Calculated properties

DFT-PBE gives trigonal Mg₈S₇Se in P3m1, No. 156 (uniaxially strained by +0.5% along [11̄00]) an average transverse strain of -0.168 %.

rev-vdW-DF2 gives trigonal Cu₂SSe in P3m1, No. 156 (uniaxially strained by -1% along [112̄0]) an average transverse strain of 0.353 %.

DFT-PBE predicts that trigonal Al₃AsSb₂ in P3m1, No. 156 (uniaxially strained by +1.5% along [112̄0]) has an average transverse strain of -0.357 %.

DFT-r2SCAN gives tetragonal Al₇NiPt₂Ru₄ in P4mm, No. 99 (uniaxially strained by +2.4% along [110]) an average transverse strain of -0.557 %.

DFT-PBEsol gives MgZnO2 in P3m1 (-1% uniaxial strain along [0001]) an average transverse strain of 0.322 %.

DFT (LDA) gives rhombohedral BiNbLi₂O₆ in R3, No. 146 (uniaxially strained by -1% along [0001]) an average transverse strain of 0.104 %.

DFT-PBE gives trigonal Al₁₀MoW in P312, No. 149 (uniaxially strained by -1% along [11̄00]) an average transverse strain of 0.202 %.

DFT-PBE predicts that tetragonal NbZrO₄ in P4/mmm, No. 123 (uniaxially strained by +2.4% along [001]) has an average transverse strain of -0.463 %.

DFT (LDA) gives trigonal AlGaN₂ in P3m1, No. 156 (uniaxially strained by -2.25% along [112̄0]) an average transverse strain of 0.550 %.

DFT-PBE predicts that tetragonal Ni₂SrGe₂ in I4/mmm, No. 139 (uniaxially strained by +2% along [001]) has an average transverse strain of -0.539 %.

DFT-PBE predicts that tetragonal InTlClBr in P4mm, No. 99 (uniaxially strained by +2% along [001]) has an average transverse strain of -0.136 %.

DFT-r2SCAN gives tetragonal HfSnO₄ in P4̄2₁m, No. 113 (uniaxially strained by +1.5% along [110]) an average transverse strain of -0.214 %.

DFT-PBE predicts that In2GaAlO6 in P-6m2 (-0.8% uniaxial strain along [0001]) has an average transverse strain of 0.249 %.

DFT-PBE gives tetragonal BiInCs₂BrCl₅ in I4mm, No. 107 (uniaxially strained by -0.75% along [001]) an average transverse strain of 0.081 %.

PBE+D3(BJ) gives trigonal VMoS₃Se in P3m1, No. 156 (uniaxially strained by +0.75% along [11̄00]) an average transverse strain of -0.145 %.

DFT-PBE predicts that rutile titania in P4₂/mnm, No. 136 (uniaxially strained by -1.6% along [001]) has an average transverse strain of 0.546 %.